When Y₂Pt₂Ga₃ (space group C2/m) is calculated with DFT-PBEsol, the cell volume per atom is 18.6 Å3/atom.

When CO₂ (space group R-3m) (P = 0.5 GPa) is calculated with HSE06+D3 (remark: doubtful: two programs disagree under rVV10), the c is 5.366 Å and the volumetric strain is -6.273 %.

When Cs4CuAuAs2 (space group C2/m) (on the lattice of Cs4CuAgAs2) is calculated with DFT-HSE06, the calculated band-gap energy is 1.59 eV.

We ran AM05 on Y5HfN6 (space group C2/m) (at 5 GPa) and found that its DOS within ~0.4 eV of EF is 0.120 states/eV per atom.

When Sr₂TaPt₄Si₃ (space group P-4m2) is calculated with PET-OMat-S (machine-learned potential), the formation energy is -0.79 eV atom⁻¹.

We ran DFT-PBEsol on Pb4CdS2Se3 (space group R3m) (at 8 GPa) and found that its cell volume per atom is 23.4 Å3/atom.

We ran mBEEF on ZrTaNi2Ge4 (space group P4mm) and found that its DOS within ~0.2 eV of EF is 0.746 states/eV per atom.

We ran DFT-r2SCAN on CoNi₅Cu₄ (space group P4/mmm) (ε_[100] = -1.6%, uniaxial) (remark: doubtful) and found that its spin polarisation near the Fermi level is -48.10 %.

When LaCu₄In (space group Cmmm) is calculated with PET-OMat-S (machine-learned potential) (remark: without LO-TO splitting), the maximum zone-center phonon frequency (no LO-TO splitting) is 216 1/cm.

We ran EAM (force field) on WPt₄ (space group I4/m) (ε_biax = +1.2% in the (110) plane) and found that its cell volume per atom is 15.8 Å3/atom.

We ran PET-OMAD-S (machine-learned potential) on CdBe₃S₃Se (space group Pmm2) and found that its softest optical mode frequency at q = 0 (negative if unstable) is 67.76 1/cm.

We ran DFT-HSE06 on URuB₄ (space group Cmmm) (ε_[001] = +2%, uniaxial) and found that its DOS within ~0.4 eV of EF is 0.328 states/eV per atom.

We ran WC on Sr₂As₂O₂Se₃ (space group C2/m) and found that its calculated smallest direct gap is 1.036 eV.

When K₇Au₅Sb₄O₁₆ (space group P2) (in the K₇Ag₅Sb₄O₁₆ lattice) is calculated with DFT-PBEsol, the electron band mass is 0.63 m0.

When HfZr₅C₆ (space group C2/m) (ε_biax = +2.25% in the (100) plane) is calculated with DFT-r2SCAN, the cell volume per atom is 13.4 Å3/atom.

We ran MACE-MPA-0 (machine-learned potential) on Hf₆VSb₂ (space group P-62m) and found that its cell volume per atom is 21.2 Å3/atom.

We ran DFT-HSE06 on Sr₂GeO₄ (space group Fddd) (ε_[100] = -0.8%, uniaxial) and found that its calculated band-gap energy is 5.22 eV.

When Sc₈SnP₆ (space group R-3) (P = 1.5 GPa) is calculated with DFT-PBEsol, the bulk modulus is 63 GPa.

We ran DFT-PBEsol on LiZn2GaS4 (space group I-42m) (-1.6% biaxial strain in the (100) plane) and found that its strain energy is 2.856 meV/atom and its average in-plane normal stress (+ tensile, − compressive) is -1.314 GPa.

When ZnGeF₆ (space group P-31c) is calculated with DFT-HSE06, the strong optical absorption onset E_onset at 10 μm⁻¹ is 8.220 eV, the reflectance (589 nm) is 3.162 %, the refractive index n (λ = 589 nm) is 1.433, the 589 nm extinction coefficient is 0.000, the refractive index n (λ = 193 nm) is 1.526 and the 193 nm extinction coefficient is 0.000.

We ran DFT-r2SCAN on K₃AuSn₄ (space group Pmmn) and found that its cell volume per atom is 36.5 Å3/atom.

When BeNa₂F₄ (space group I-42m) is calculated with PBEsol+D3(BJ), the calculated smallest direct gap is 7.139 eV.

We ran DFT-PBEsol on C4H10 (space group P21/c) (at 3 GPa) (remark: doubtful) and found that its electron band mass is 1.86 m0.

We ran HSE03 on CoPb₂ (space group C2/m) (remark: doubtful: it relaxed to a cell whose proportions differ from the given one's by over 8%) and found that its calculated band-gap energy is 0.00 eV.

We ran DFT-r2SCAN on NaLi₂WF₆ (space group R-3) (remark: doubtful: the average over energy may be far from the value at the Fermi level itself, and can even change the other way) and found that its DOS within ~0.2 eV of EF is 1.618 states/eV per atom.

When NbCdI4 (space group C2/m) (+1.5% shear strain between [001] and [010]) is calculated with rev-vdW-DF2, the calculated band-gap energy is 0.00 eV.

We ran DFT-r2SCAN on LaIr₂Sn₂ (space group I4/mmm) (in the LaIr₂Ga₂ lattice) and found that its DOS within ~0.2 eV of EF is 0.496 states/eV per atom, its VRH shear modulus G is 66.55 GPa, its aggregate Young's modulus Y (VRH) is 183.5 GPa, its C11 is 299.0 GPa, its C12 is 189.9 GPa and its C13 is 241.5 GPa.

We ran DFT-PBEsol on La₂ScAlO₆ (space group P-6m2) and found that its hole effective mass (harmonic mean over directions) is 1.474 m0.

We ran DFT-PBEsol on Co₅PtCu (space group I4mm) (in the Co₅NiCu lattice) and found that its total magnetic moment per atom is 1.15 μB per atom.

We ran DFT-r2SCAN on YAl₂ (space group Fd-3m) and found that its DOS within ~0.2 eV of EF is 0.573 states/eV per atom.

We ran B3LYP on AcLaTl₂Te₃Se (space group C2/m) (Cm-type order, 42% pairs of dissimilar atoms) and found that its calculated band-gap energy is 2.38 eV.

We ran DFT (LDA) on TiMoS₄ (space group P-6m2) (+2% biaxial strain in (0001), no Poisson relaxation) and found that its DOS within ~0.2 eV of EF is 0.351 states/eV per atom.